Calculated properties

a-Ta₂O₅ slab with 4.7 surface OH per nm², reaction O-H* + MoO2Cl2 → O-MoOCl2(OH)* at a full inhibitor layer of butylphosphonic acid (bound by BuPO3H2 + OH* → PC4H10O3* + H2O; 4.7 per nm²), less one molecule per cell,, 1.27 nm² cell, gas at 10 Pa / transition-state theory on ωB97M-V//r2SCAN+rVV10 (remark: not checked against measurements; a surface atom is drawn up, over an unknown barrier; an unconfirmed saddle; one patch of a glass that a learned potential made; the product can fall back, so it assumes a further step that takes 1 s; the reference layer relaxed to a lower form; the slab has a lower form; with estimated vibrations) / log10(r_net / s⁻¹) per site at 250 °C, competing reactions neglected -15.7 / log10(r_net / s⁻¹) per site at 400 °C, competing reactions neglected -15.3 / log10(r_net / s⁻¹) per site at 550 °C, competing reactions neglected -15.0
interstitial O₂ in amorphous InGaZnO_x (In:Ga:Zn = 1:3:6), charge -2, as a peroxide ion, with O bonded to Zn at 2.07 Å, Zn at 2.07 Å, Zn at 2.14 Å, and O bonded to Zn at 1.96 Å, Zn at 2.19 Å, In at 2.47 Å / r2SCAN (remark: a learned potential made the glass) / d_O–O 1.498 Å / highest harmonic frequency from a partial Hessian of the defect atoms only 826 1/cm / mean Bader charge on those oxygen atoms -0.71 e
m-ZrO₂(1̄11) hydroxylated with 4.5 bridging OH nm⁻², reaction O-H* + Hf(NMe2)4 → O-Hf(NMe2)3* + HNMe2 (Hf(NMe2)4 = tetrakis(dimethylamido)hafnium) at a full inhibitor layer of acetylacetone (enol) (bound by Hacac + OH* → C5H7O2* + H2O; 3.0 per nm²), 1.33 nm² cell / rev-vdW-DF2//r2SCAN+rVV10 (remark: not checked against measurements; a higher saddle may lie on the way; an unconfirmed saddle) / ETS relative to the separated reactants 2.28 eV / transition-state energy relative to the adsorbed state 2.78 eV / ΔE‡ shift of the TS level by the inhibitor (inhibited − uninhibited, best site on each) 4.16 eV
clean (0001) facet of α-phase Al₂O₃, ordered monolayer of the thiol C6HF5S (R-SH → RS* + H*, R = pentafluorophenyl, H* on a surface anion), 2.56 molecules per nm², 1 per cell / BEEF-vdW on rev-vdW-DF2 geometries (remark: not checked against measurements) / reaction energy per molecule relative to the uncoated surface and gas-phase molecules (negative = favorable) -1.68 eV
amorphous InGaZnO4 of low density (4.75 g/cm³), In atom (with a share of the trapped electrons; neighbours O at 2.13 and 2.19 Å; nearest metal Zn at 3.25 Å; 3.08 Å from the defect) at an O vacancy holding one H (charge -1; as H on metal; the missing O was bonded to 2 In and 1 Ga; nearest metals Ga at 1.9 Å, In at 2.0 Å, In at 3.1 Å, Zn at 3.1 Å and In at 3.8 Å) / r2SCAN ΔSCF (remark: not checked against measurements; a learned potential made the glass; it may ionize in a larger cell; metals trap two of the electrons, and in HSE06 such forms are almost never as stable as charge +1; without the cell's charged background, about 0.2 eV higher per unit of positive charge) / In 3d XPS binding energy shift vs. the mean over In atoms in the defect-free film -0.91 eV
Ru cluster with 4 atoms on a free-standing MoS₂ single layer containing V_S at one in 16 top S sites, unreacted with the surface / PBEsol (remark: the same calculation in r2SCAN+rVV10 missed its lab check; rests on an intact structure that is metastable against reacting with the surface) / energy of the heaped or upright form less the flat-lying form -0.10 eV
H/Si(110) surface, H-covered everywhere but the reaction site, reaction Si2H6(g) → Si2H5* + H* (dissociative adsorption; Si2H5 goes to the Ge atom and H to the Si atom) at two bonded surface atoms (bare Si and bare Ge), 1.25 nm² cell / transition-state theory on RPBE//r2SCAN+rVV10 (remark: r2SCAN+rVV10 missed its lab check on barriers) / log rate (base 10, s⁻¹ per free site) with the gas at 1 Torr as the initial state, at 400 °C -3.6 / log rate (base 10, s⁻¹ per free site) with the gas at 1 Torr as the initial state, at 600 °C -2.4 / log rate (base 10, s⁻¹ per free site) with the gas at 1 Torr as the initial state, at 800 °C -1.6 / log rate (base 10, s⁻¹ per free site) with the gas at 1 Torr as the initial state, at 1000 °C -1.0
fluorinated (1̄11) facet of m-HfO₂ carrying 18.3 F per square nanometre, ligand transfer F* + AlCl(CH3)2 → CH3* + AlFCl(CH3), which hands CH3 to a top Hf atom (originally bonded to 5 F and 3 O; already with 1 CH3 in place of as many F), 1.31 nm² cell / r2SCAN+rVV10 (remark: not checked against measurements; a surface atom is also pulled from its site; the product has a lower form; the starting surface has a lower form; the surface is metastable, as it has a lower form) / reaction energy ΔE = E(separated products) − E(separated reactants) 1.34 eV / energy change on desorption of the gaseous product 2.37 eV